Calculated properties

When the etch step Cl(g) → Cl (on the site's own Si), with none of the surface's bonds parted (the first reaction of Cl• near the Si-Si back bond of (*Si)3SiCl) on Si(111) whose top-layer Si atoms each carry one H (surface unit cell of 1.15 nm²) is calculated with rev-vdW-DF2//r2SCAN+rVV10 (remark: r2SCAN+rVV10 missed its lab check on barriers; a barrierless path may exist; another bond may react more easily; its electronic state is in doubt; semilocal DFT tends to lower or remove radicals' barriers; the etchant has already bound at the start; the saddle covers only part of the step; the saddle may be that of another motion), the reverse activation barrier, E<sub>a</sub>,rev is 0.12 eV.